Computed values

GGA-PBEsol predicts that a (100)-oriented TiIn3 surface (space group I4/mmm, no. 139) (slab thickness = 8.3 Å) has a density of states within about 0.2 eV of the Fermi energy of 1.036 states/eV per atom.